Computed values

formula, case, method, remark, q_min (most negative stable charge) [e]
monoclinic HfO2, hafnium-site zirconium paired with hafnium-site aluminum, hybrid DFT (HSE06), shallow levels aren't counted, -1